Calculated properties

r²SCAN+rVV10 gives a surface Ge atom (bonded to 3 Ge, and to Cl of the adsorbate; 0.6 Å below the adsorbate-free surface's top heavy atom; one of 4 alike) beside intact adsorbed MoOCl4 on clean Ge(100)-p(2×2) with buckled dimers (0.78 nm⁻² coverage) (remark: at best metastable, as a reacted form is lower) a shortest Ge-Ge bond distance of 2.46 angstrom, a d_max(Ge–Ge) of 2.58 angstrom and a bond length between surface Ge and adsorbate Cl of 2.42 angstrom.